First-principles data

GdLu3O6 (R3); r2SCAN (remark: the magnetic order is undecided); largest atom-resolved magnetic moment: 6.84 μB; J$_s$: 0.58 T; energy of the lowest non-ferromagnetic order relative to the ferromagnetic state: 0.0 meV per magnetic atom
WOF$_4$ (I4, No. 79); r2SCAN; shear modulus μ: 12 GPa; E-modulus: 27 GPa
BeAlSiO$_3$N (P6$_3$/m, No. 176); Boltzmann equation in r2SCAN; proportion of κ$_L$ due to wave-like phonon tunnelling at 300 K (Boltzmann equation, r2SCAN): 3.00 %; ratio of maximum to minimum directional lattice thermal conductivity at 300 K from the Boltzmann transport equation with the r2SCAN functional: 3.93; smallest eigenvalue of the κ$_L$ tensor at 300 K (r2SCAN-BTE): 24.92 W/(m K); mean relative phonon linewidth at 300 K (BTE, r2SCAN): 0.40 %; BTE-calculated mean phonon thermal conductivity κ$_{ph}$ at 300 K using the r²SCAN functional: 49.27 W/(m K); r2SCAN orientationally averaged lattice thermal conductivity κ$_{lat}$ for 20 nm grains at 300 K: 12.8 W/(m K)
NdBiBr (P4/nmm, No. 129); r2SCAN+rVV10; V/N: 30.7 Å³ per atom
Zn4Te3Se (P-43m); r2SCAN+rVV10; magnetic moment per atom: 0.00 Bohr magnetons per atom
ZrNbO$_3$N (Pca2$_1$, No. 29); HSEsol; calculated smallest valence-to-conduction band separation at the same k-point: 3.06 eV; calculated band gap with SOC: 3.01 eV; theoretical density: 6.48 g/cm^3; ΔE vs. competing phases: 32 meV per atom
Ga$_2$SnV$_4$O$_{10}$F$_2$ (Cm, No. 8); r2SCAN+U; V/N: 13.4 Å³ per atom
TaW$_2$B (Pmmn, No. 59); r2SCAN; incompressibility: 312 GPa